Formula & Symmetry & Case & Theory & Remark & ²⁹Si principal hyperfine coupling constant (smallest in magnitude) [MHz] & Median-magnitude eigenvalue of A(²⁹Si) [MHz] & Largest-magnitude principal value of the ²⁹Si hyperfine tensor [MHz] \\
\hline
beta-Si3N4 & P63/m & interstitial Ir, charge +2, spin 1/2, about Ci symmetry, nucleus: Si with 4 N at 1.71 to 1.78 Å, 2.8 Å from the atom with the most spin, mean of 2 alike & hybrid DFT (HSE06) & the isotropic part lacks core polarization & 0.02 & 0.23 & -1.82 \\
4H-SiC & - & vanadium-for-silicon substitution complexed with a germanium-for-silicon substitution, 4H polytype, charge 0, spin 1/2, on the hexagonal site of Si and the quasi-cubic site of Si, about Cs symmetry, nucleus: Si with 4 C at 1.87 to 1.89 Å, 3.05 Å from the atom with the most spin, mean of 2 alike & hybrid DFT (HSE06) & the isotropic part lacks core polarization & -25.4 & -25.9 & -30.6 \\
diamond cubic Si & Fd-3m & Bi on Si's site next to a vacancy of Si, charge 0, spin 1/2, about Cs symmetry, nucleus: Si with 3 Si at 2.34 to 2.35 Å and 1 Bi at 2.71 Å, 4.57 Å from the atom with the most spin & hybrid DFT (HSE06) & the ground state is unsure; may be spin-contaminated; rough, as it's sensitive to the k-mesh; the isotropic part lacks core polarization & 27.2 & 27.5 & 56.9 \\